Calculated properties

compound, symmetry, functional, remark, mean Mn-site bond distance (CN = 12) [Å]
Fe7Mn2, "P-31m, no. 162", r²SCAN, "not the ground state; doubtful: the cells may be in different spin or electronic states, so their differences needn't come from the stated change", 2.419